[r2SCAN+rVV10//rev-vdW-DF2] Ni2Si in Pnma, (102) surface, outer planes as cut: Ni/Si/Si/Si at depths of 0.0/0.2/0.3/0.4 Å, axes: 5.0 × 3.7 × 7.0 Å (remark: not checked against measurements): electron work function = 4.8 eV; vs expt.: Ni2Si (Pnma): work function 4.9 eV
[RPBE//rev-vdW-DF2] orthorhombic TiSi (1 1 1) surface in Pnma, outer planes as cut: Si/Ti/Si/Si at depths of 0.0/0.1/0.8/1.1 Å, axes: 6.5 × 3.6 × 5.0 Å (remark: not checked against measurements): electron work function = 4.2 eV
[DFT-PBEsol] hexagonal Ru (202̄1) surface in P6₃/mmc, unreconstructed, terrace ending in a close pair of planes, vicinal to (10-10), lowest-energy edge termination in PBEsol, whose least coordinated atom is Ru with 8 neighbours (remark: not checked against measurements): electron work function = 5.0 eV; vs expt.: Ru (hcp, P63/mmc): work function 4.52 eV (photoelectric)
[rev-vdW-DF2] HfSi in Pnma, (100) surface, outer planes as cut: Si/Si/Hf/Hf at depths of 0.0/0.6/1.5/2.5 Å, axes: 6.9 × 3.8 × 5.2 Å (remark: not checked against measurements): electron work function = 5.1 eV
[DFT-PBEsol] Cu(111) with 1/4 ML of substitutional Ta in the topmost layer (remark: the added element's arrangement is assumed): electron work function = 4.5 eV
[DFT-PBEsol] Rh(111) with 1/4 ML of substitutional Co in the topmost layer (remark: the program warned about an electronic state; the added element's arrangement is assumed): electron work function = 5.2 eV
[RPBE] Ir(111) under 1.5% of biaxial compression: electron work function = 5.3 eV
[RPBE//rev-vdW-DF2] tetragonal VAl₃ (0 0 1) surface in I4/mmm, outer planes as cut: AlV/Al2/AlV/Al2 at depths of 0.0/2.1/4.1/6.2 Å, axes: 3.8 × 3.8 × 8.3 Å (remark: not checked against measurements): electron work function = 4.3 eV
[RPBE on rescaled PBEsol geometries] WSi₂, (2 1 1̄)-oriented surface, C11b structure, unreconstructed, vicinal to (110), third lowest-energy edge termination in PBEsol at midway chemical potentials, whose least coordinated atom is W with 5 neighbours, with 1 fewer Si atom per period than the crystal and its terraces would have (remark: not checked against measurements): electron work function = 3.6 eV
[r2SCAN+rVV10 on rescaled PBEsol geometries] cubic RuAl (4 3 0) surface in Pm3̄m, unreconstructed, vicinal to (110), lowest-energy edge termination in PBEsol at midway chemical potentials, whose least coordinated atom is Al with 8 neighbours, with 0.5 more Al atoms per period than the crystal and its terraces would have (remark: not checked against measurements): electron work function = 4.7 eV
[DFT-PBEsol] W(110) with Mg in a quarter of its top layer (remark: the added element's arrangement is assumed): electron work function = 4.5 eV